Crystal  Space group  Case  Functional  Calculated bandgap [eV]  measured
Br3 Cl1 Cs1 Ge1 Rb1  #107  -  hybrid DFT (HSE06)  1.8  -
KMgSb (potassium magnesium antimonide)  #129  -  GW (G₀W₀@r2SCAN)  2.4  -
orthorhombic tridymite (SiO2)  #20  ε_[100] = -0.8%, uniaxial  SCAN+rVV10  6.2  unstrained SiO2 (amorphous, fused silica): band gap = 9.0 eV (298 K)
MgSc2Al intermetallic  #225  -  hybrid DFT (HSE06)  0.0  -
ilmenite-type CuVO3  #148  -  BLYP  0.8  -
cinnabar-phase CdTe  -  -  DD-RSH-CAM  1.0  CdTe (F-43m): band gap = 1.56 eV (0 K)
C4 Hf1 Si1 Ti2  #156  -  r2SCAN50  3.7  -
half-Heusler TiCoAs  #216  -  MS2  1.4  -
TiRu2Al3 intermetallic  #123  in the unit cell of TiCo2Al3  DFT (r2SCAN)  0.0  -
Cl1 P1 Sr2  #166  in the unit cell of Ba2PCl  DFT-PBEsol  1.5  -
Hf1 S2 Se4 Sn2  #156  -  HISS  1.5  -
W3TiSi8 (tungsten titanium silicide)  #123  -  hybrid DFT (HSE06)  0.0  -
TaIrCu4 intermetallic  #216  -  hybrid DFT (HSE06)  0.0  -
Ge1 Nb2 O8 Sr1  #12  biaxial ε∥ = -3%, (001) plane  LAK  4.6  -
Mg2 O4 Si1  #122  under 1.5 GPa pressure  DFT-PBEsol  4.7  Mg2 O4 Si1 (forsterite, Pnma) at ambient pressure: band gap = 8.7 eV (300 K, normal-incidence specular reflectance)
Ti3Ru2Cu intermetallic  #123  -  DFT (r2SCAN)  0.0  -